Computed values

We ran PBE on HfZr2C3 in P-3m1 and found that its mean density of states in a window of roughly ±0.2 eV centred on E_F is 0.147 states/eV per atom, its isotropically averaged Drude plasma energy is 3.238 eV, its in-plane Drude plasma frequency is 3.226 eV, its intraband plasma frequency ω_p (E ∥ c) is 3.260 eV, its (ρλ)_avg over directions is 30.60 10⁻¹⁶ Ω m² and its bulk resistivity × MFP, basal plane is 31.04 10⁻¹⁶ Ω m².

We ran r2SCAN on AgInSn2 in C2/m and found that its mean density of states in a window of roughly ±0.2 eV centred on E_F is 0.413 states/eV per atom and its average band velocity magnitude at E_F is 10.60 10⁵ m/s.

We ran r2SCAN on ScBP2 in P-3m1 (+1.5% uniaxial strain along [0001]) and found that its mean density of states in a window of roughly ±0.2 eV centred on E_F is 0.444 states/eV per atom.

We ran WC on Hf3TiN4 in Pm-3m (-1.2% uniaxial strain along [111]) and found that its mean density of states in a window of roughly ±0.2 eV centred on E_F is 0.357 states/eV per atom.